According to DFT-r2SCAN, a neutral vacancy on the As sublattice (site 4 of 4) in InAl5As6 (indium aluminum arsenide) (R3, rhombohedral) (24 atoms per supercell) has a mean outward relaxation of the nearest neighbours around the defect of -0.267 Å and a maximum host-atom displacement of 0.780 Å.
According to DFT-r2SCAN, a neutral Nb-on-Mn antisite defect (site 1 of 4) in Nb3Mn8Ir intermetallic (P3m1, trigonal) (36 atoms per supercell) has a mean outward relaxation of the nearest neighbours around the defect of 0.086 Å and a maximum host-atom displacement of 0.096 Å.
At the DFT-PBEsol level, a neutral vacancy on the Ti sublattice in Ti2Ni9Zn intermetallic (P4/mmm, tetragonal) (48 atoms per supercell) shows a mean outward relaxation of the nearest neighbours around the defect of -0.052 Å and a maximum host-atom displacement of 0.064 Å.
At the DFT-r2SCAN level, a neutral vacancy on the In sublattice (3-fold site) in BaPtIn5 intermetallic (P4/mmm, tetragonal) (28 atoms per supercell) shows a mean outward relaxation of the nearest neighbours around the defect of -0.375 Å and a maximum host-atom displacement of 1.437 Å.
According to DFT-r2SCAN, a neutral vacancy on the Al sublattice (14-fold site) in HfTiCo2Cu2Al2 (P-4m2, tetragonal) (32 atoms per supercell) has a mean outward relaxation of the nearest neighbours around the defect of 0.009 Å and a maximum host-atom displacement of 0.171 Å.
According to DFT-PBEsol, a neutral vacancy on the Hf sublattice in MgHfFe4 intermetallic (F-43m, cubic) (24 atoms per supercell) has a mean outward relaxation of the nearest neighbours around the defect of -0.023 Å and a maximum host-atom displacement of 0.181 Å.
According to DFT-r2SCAN, a neutral Fe-on-Pt antisite defect (next to 6 Fe and 6 Ni) in Fe4Pt3Ni5 intermetallic (Amm2, orthorhombic) (24 atoms per supercell) has a mean outward relaxation of the nearest neighbours around the defect of -0.035 Å and a maximum host-atom displacement of 0.060 Å.
According to DFT-r2SCAN, a neutral Zn-on-Ga antisite defect in Sc3Zn2Ga intermetallic (P-3m1, trigonal) (36 atoms per supercell) has a mean outward relaxation of the nearest neighbours around the defect of -0.006 Å and a maximum host-atom displacement of 0.029 Å.
At the DFT-r2SCAN level, a neutral Ta vacancy (next to 4 Mo, 4 Ta and 6 W) in Ta3W2Mo (Pm) (36-atom cell) (remark: doubtful: the result may have an error that comes from the set-up or the analysis) shows a mean outward relaxation of the nearest neighbours around the defect of -0.040 Å.
At the DFT-r2SCAN level, a neutral vacancy on the Pb sublattice (site 2 of 3) in Pb3Sn3SSe5 (P3m1, trigonal) (36 atoms per supercell) shows a mean outward relaxation of the nearest neighbours around the defect of 0.092 Å.
At the DFT-r2SCAN level, a neutral Sn vacancy (site 1 of 6) in Sn3Ge4 (Cm) (42-atom cell) (remark: doubtful: a label or description may not fit the structure that was computed) shows a mean outward relaxation of the nearest neighbours around the defect of -0.683 Å and a maximum host-atom displacement of 2.331 Å.
At the DFT-r2SCAN level, a neutral Ti-on-Ir antisite defect in TiIr2In intermetallic (P4/mmm, tetragonal) (32 atoms per supercell) shows a mean outward relaxation of the nearest neighbours around the defect of 0.015 Å and a maximum host-atom displacement of 0.130 Å.
At the DFT-PBEsol level, a neutral vacancy on the As sublattice (site 2 of 4) in B5SbAs4 (R3m, rhombohedral) (30 atoms per supercell) shows a mean outward relaxation of the nearest neighbours around the defect of 0.147 Å and a maximum host-atom displacement of 0.184 Å.
At the DFT-PBEsol level, a neutral vacancy on the Rb sublattice in RbTbS2 (rubidium terbium sulfide) (R-3m, rhombohedral) (28 atoms per supercell) shows a mean outward relaxation of the nearest neighbours around the defect of 0.048 Å and a maximum host-atom displacement of 0.117 Å.
At the DFT-r2SCAN level, a neutral vacancy on the Co sublattice in CoSi4 (cobalt silicide) (P3_121, trigonal) (30 atoms per supercell) shows a mean outward relaxation of the nearest neighbours around the defect of -0.058 Å and a maximum host-atom displacement of 0.465 Å.
At the DFT-r2SCAN level, a neutral N vacancy (site 1 of 3) in In3Al2N5 (R-3m) (70-atom cell) shows a mean outward relaxation of the nearest neighbours around the defect of 0.066 Å and a maximum host-atom displacement of 0.211 Å.
According to DFT-r2SCAN, a neutral Y-on-Al antisite defect in Y3PdNiCuAl3 (P3, trigonal) (27 atoms per supercell) has a mean outward relaxation of the nearest neighbours around the defect of 0.104 Å and a maximum host-atom displacement of 0.164 Å.
According to DFT-r2SCAN, a neutral vacancy on the Hf sublattice (site 2 of 2) in Hf3ZrNb2N6 (hafnium zirconium niobium nitride) (P-6m2, hexagonal) (48 atoms per supercell) has a mean outward relaxation of the nearest neighbours around the defect of 0.087 Å and a maximum host-atom displacement of 0.087 Å.
According to DFT-PBEsol, a neutral vacancy on the As sublattice in Rh2Ni2AsP (P4mm, tetragonal) (24 atoms per supercell) has a mean outward relaxation of the nearest neighbours around the defect of -0.027 Å and a maximum host-atom displacement of 0.048 Å.
At the DFT-r2SCAN level, a neutral vacancy on the Ga sublattice (site 2 of 2) in In4Ga2As5Sb (P1, triclinic) (24 atoms per supercell) shows a mean outward relaxation of the nearest neighbours around the defect of -0.498 Å and a maximum host-atom displacement of 2.145 Å.
At the rVV10 level, a neutral vacancy on the Se sublattice (site 1 of 3) in Mo3VSe3Te5 (P3m1, trigonal) (36 atoms per supercell) shows a mean outward relaxation of the nearest neighbours around the defect of 0.550 Å and a maximum host-atom displacement of 1.879 Å.
According to DFT-PBEsol, a neutral Sb-on-Mn antisite defect in pyrochlore Mn2Sb2O7 (44 atoms per supercell) (remark: not the ground state) has a mean outward relaxation of the nearest neighbours around the defect of 0.105 Å and a maximum host-atom displacement of 0.116 Å.
According to DFT-r2SCAN, a neutral Au-on-Cu antisite in CaAu10Cu2 (P-1) (26-atom cell) has a mean outward relaxation of the nearest neighbours around the defect of 0.090 Å and a maximum host-atom displacement of 0.124 Å.
According to DFT-PBEsol, a neutral Se-on-Te antisite (site 3 of 5) in Zn8Se3Te5 (Cm) (32-atom cell) has a mean outward relaxation of the nearest neighbours around the defect of -0.120 Å and a maximum host-atom displacement of 0.126 Å.